Simulation summary

| formula | symmetry | case | method | result |
|---|---|---|---|---|
| hexagonal hafnium lead carbide | #194 | - | r2SCAN | density of states within about 0.2 eV of the Fermi level 0.362 states/eV per atom |
| tetragonal Y2Al | #140 | - | optB86b-vdW | density of states within about 0.2 eV of the Fermi level 1.585 states/eV per atom |
| hexagonal LiBeP | #194 | - | M11-L | density of states within about 0.2 eV of the Fermi level 0.053 states/eV per atom |
| tetragonal ZrHf2Mo | #123 | on the lattice of ZrTi2Mo | LAK | density of states within about 0.2 eV of the Fermi level 1.313 states/eV per atom; mean Fermi velocity 3.920 10⁵ m/s |